Calculated properties

## an O vacancy with added H near the interface of orthorhombic Hf0.5Zr0.5O2(100) on amorphous SiO2, 5.9 Å into the orthorhombic Hf0.5Zr0.5O2 from interface 1
TASK results
remark: one site in one model; a metastable level in HSE06; the same calculation in HSE06 missed its lab check
CTL (+1/0) relative to the o-Hf0.5Zr0.5O2 VBM: 4.55 eV
CTL (0/-1) relative to the o-Hf0.5Zr0.5O2 VBM: 4.41 eV

## O vacancy with added H near the interface of orthorhombic Hf0.5Zr0.5O2(100) on amorphous Al2O3, 0.0 Å deep in a-Al2O3, measured from interface 1
r²SCAN results
remark: one site in one model; a metastable level in HSE06; the same calculation in HSE06 missed its lab check
CTL (+1/0) relative to the o-Hf0.5Zr0.5O2 VBM: 4.32 eV
CTL (0/-1) relative to the o-Hf0.5Zr0.5O2 VBM: 4.28 eV